Calculated properties

According to r2SCAN, ZnHfPN [R-3m, No. 166] has an elastic constant C11 of 237 GPa, an elastic constant C12 of 111 GPa, an elastic constant C13 of 69.2 GPa, an elastic constant C33 of 231 GPa, an elastic constant C44 of 58.6 GPa and an elastic constant C14 of -20.7 GPa.